Calculated properties

[detailed balance with unit sticking on RPBE//rev-vdW-DF2] AlClI2 adsorbed on the Al/Ni termination of NiAl(110) (remark: the same calculation in rev-vdW-DF2 missed its lab check on binding energies; a pose with a barely broken bond is lower; some starts fell apart, so it may be short-lived): log10 of the desorption rate constant in s⁻¹ at 200 °C = 9.4, log10 of the desorption rate constant in s⁻¹ at 300 °C = 10.7, log10 of the desorption rate constant in s⁻¹ at 400 °C = 11.6